DFT results

According to LAK on r2SCAN geometries, a Zn atom (bonded to 4 O; 3.49 Å from the defect) at an O vacancy (charge 0; the missing O was bonded to 1 Ga and 3 Zn; nearest metals Zn at 1.6 Å, Zn at 1.7 Å, Ga at 1.8 Å, Zn at 2.3 Å and Zn at 3.5 Å) in amorphous Ga-Zn oxide (Ga:Zn = 1:2) (remark: such values missed their lab check; a learned potential made the glass) has a ⁶⁷Zn quadrupolar coupling constant C_Q of -22.0 MHz.
At the HSE06 on r2SCAN geometries level, a Zn atom (bonded to 4 O; 3.83 Å from the defect) at an O vacancy (charge +2; the missing O was bonded to 4 Zn; nearest metals Zn at 2.3 Å, Zn at 2.4 Å, Zn at 2.6 Å, Zn at 3.3 Å and Zn at 3.4 Å) in amorphous Ga-Zn mixed oxide with a molar Ga-to-Zn ratio of 1:5 (remark: such values missed their lab check; a learned potential made the glass) shows a ⁶⁷Zn quadrupolar coupling constant C_Q of -17.2 MHz.
At the LAK on r2SCAN geometries level, a Zn atom (bonded to 4 O at 1.91 to 2.05 Å) (the lower in coupling of 2 such) in amorphous In-Zn oxide (In:Zn = 1:5) (defect-free, quenched sample 4) (remark: such values missed their lab check; a learned potential made the glass) shows a ⁶⁷Zn quadrupolar coupling constant C_Q of 20.4 MHz.
According to HSE06 on r2SCAN geometries, a Zn atom (bonded to 3 O; to 4 O without the defect; 1.61 Å from the defect) at an O vacancy (charge 0; the missing O was bonded to 1 Ga and 3 Zn; nearest metals Zn at 1.5 Å, Zn at 1.6 Å, Zn at 1.9 Å, Ga at 1.9 Å and Zn at 3.7 Å) in amorphous Ga-Zn oxide (Ga:Zn = 1:1) (remark: such values missed their lab check; a learned potential made the glass) has a ⁶⁷Zn quadrupolar coupling constant C_Q of -17.5 MHz.
At the r2SCAN meta-GGA level, a Zn atom (bonded to 4 O; 3.98 Å from the defect) at an O vacancy (charge +2; the missing O was bonded to 2 In and 2 Zn; nearest metals In at 2.4 Å, Zn at 2.5 Å, Zn at 2.7 Å, In at 2.8 Å and Zn at 2.9 Å) in amorphous In-Zn mixed oxide with a molar In-to-Zn ratio of 1:2 (remark: such values missed their lab check; a learned potential made the glass; includes a lasting rearrangement of the glass) shows a ⁶⁷Zn quadrupolar coupling constant C_Q of 22.1 MHz and a quadrupolar asymmetry parameter ηQ of 0.77.
At the HSE06 on r2SCAN geometries level, a Zn atom (bonded to 4 O; 2.98 Å from the defect) at interstitial H (charge -1; as a hydroxyl; nearest metals Zn at 2.5 Å, Ga at 2.7 Å, Zn at 2.7 Å, In at 2.9 Å and In at 2.9 Å) in amorphous indium gallium zinc oxide with an atomic ratio of In:Ga:Zn = 2:1:3 (remark: such values missed their lab check; a learned potential made the glass; it may ionize in a larger cell; metals trap two of the electrons, and in HSE06 such forms are almost never as stable as charge +1; includes a lasting rearrangement of the glass) shows a ⁶⁷Zn quadrupolar coupling constant C_Q of 33.8 MHz.